First-principles data

We ran MACE-MPA-0 (machine-learned potential) on Cd6OS5 (R3) and found that its Hill shear modulus is 15.32 GPa, its Hill Young's modulus EH is 42.24 GPa, its highest Γ-point phonon frequency of the simulation cell is 353.4 cm^-1, its mixing energy relative to CdO and CdS in the P63mc structure is 25.40 meV per atom, its Poisson's ratio νH in the Hill approximation is 0.378 and its speed of sound (longitudinal, polycrystalline) is 4.029 km s⁻¹. When a neutral Cd vacancy in Mg3Cd2ZnTe6 (P-4m2) (48-atom cell) is calculated with SCAN+rVV10 (remark: doubtful: the moment doesn't fit the electron count, so bands are partly filled on this k-mesh), the total magnetic moment per cell is 1.531 μB and the maximum spin magnetic moment on a single atom is 0.222 μB. When Ir3Sc2Y (P4/mmm) is calculated with PET-OMat-S (machine-learned potential), the heat of formation is -0.93 eV atom⁻¹. We ran GGA-PBEsol on gallium on the tin site (GaSn) in GeHf2O8Sn (Pm) (on 1 of 4 sublattice sites) and found that its substitution energy is 1.41 eV. We ran r²SCAN on a neutral Sc vacancy (4-fold site) in Ba2Sc2O5 (Ima2) (36-atom cell, from the pure elements) and found that its energy of formation is 12.04 eV. When Au substituting for Mg in MgMoN2 (P63/mmc) (1 in 8) is calculated with r²SCAN (remark: doubtful), the total magnetic moment per cell is 0.400 μB and the maximum spin magnetic moment on a single atom is 0.140 μB. We ran r2SCAN+SOC on the Br4Cs2Mg (1 0 0) surface (I4/mmm) (10.7 Å slab) and found that its computed min. direct gap is 4.397 eV. When a neutral missing chromium atom (Va_Cr) in CrGeV6 (Pm-3) (32-atom supercell, referenced to the pure elements) is calculated with MACE-MPA-0 (machine-learned potential), the energy of formation is 2.50 eV. We ran r²SCAN on PtTa4 (P-1) and found that its Debye temperature from elastic wave velocities is 274.7 K. When bismuth on the hafnium site (BiHf) in GeHf2 (I4/mcm) (on 1 of 16 sublattice sites) is calculated with MS0 (remark: doubtful: it includes the strain energy of another functional's geometry), the substitution energy is 2.29 eV. When gallium on the silicon site (GaSi) (site 4 of 8) in Hf3Si8Ti5 (Pm) (on 1 of 16 sublattice sites) is calculated with GGA-PBEsol, the DOS near EF (about ±0.4 eV) is 0.384 states/eV per atom. When Cr3Nb2Ta2 (P3m1) is calculated with HSE, the computed bandgap is 0.00 eV.